Computed values

Q: What does LAK on r²SCAN geometries give for a Ga atom (neighbours O at 1.82, 1.82, 1.86 and 1.87 Å; nearest metal Zn at 3.05 Å; 2.47 Å from the defect) at interstitial H (charge +1; as a hydroxyl; nearest metals Ga at 2.5 Å, Zn at 2.5 Å, Zn at 2.5 Å, Zn at 2.6 Å and Ga at 3.0 Å) in amorphous InGaZnO4 (remark: such values missed their lab check; a learned potential made the glass)?
A: The quadrupole coupling C_Q of ⁷¹Ga is -17.8 MHz and the field-gradient asymmetry η is 0.08.